DFT results

Q: What does hybrid DFT (HSE06) give for the V_N–Zn_Al pair in wurtzite aluminum nitride (charge -1, spin 1/2, about Cs symmetry, nucleus: N with 4 Al at 1.88 to 1.90 Å, 3.72 Å from the atom with the most spin, mean of 2 alike)?
A: The isotropic part of the nitrogen-14 hyperfine tensor is 12.5 MHz, the dipolar hyperfine coupling T of ¹⁴N (A∥ = A_iso + 2T) is 1.32 MHz, the e²Qq/h (¹⁴N) is -0.20 MHz, the quadrupolar asymmetry parameter η_Q is 0.85, the spin density integrated over the atom's Voronoi cell is 0.030 electrons and the net s-electron spin within the atom's projector augmented-wave sphere is 0.004 electrons.

Q: What does DD-PBE0 on HSE06 geometries give for the V_N–In_Ga pair in hexagonal gallium nitride (charge 0, spin 1/2, about Cs symmetry, nucleus: N with 4 Ga at 1.93 to 1.95 Å, 1.95 Å from the atom with the most spin)?
A: The isotropic part of the nitrogen-14 hyperfine tensor is 36.4 MHz, the dipolar hyperfine coupling T of ¹⁴N (A∥ = A_iso + 2T) is 3.89 MHz, the e²Qq/h (¹⁴N) is -0.11 MHz and the spin density integrated over the atom's Voronoi cell is 0.086 electrons.

Task: estimate the r²SCAN on HSE06 geometries result for the C_N–C_B pair in c-boron nitride (charge +1, spin 1/2, about Cs symmetry, nucleus: N with 4 B at 1.53 to 1.58 Å, 2.65 Å from the atom with the most spin) (remark: in a test radical the isotropic part was over 25% off the all-electron value).
Answer: isotropic part of the nitrogen-14 hyperfine tensor 2.31 MHz and dipolar hyperfine coupling T of ¹⁴N (A∥ = A_iso + 2T) 2.00 MHz